TaCoAl [#74] was studied in HSE06, where its mean atomic volume equals 13.6 A^3/atom. Within SevenNet-l3i5 (machine-learned potential), Fe2Pd5Pt [#139] is found to have a polycrystalline transverse sound velocity of 2.529 km/s and a θD from the mean sound velocity of 343.6 K.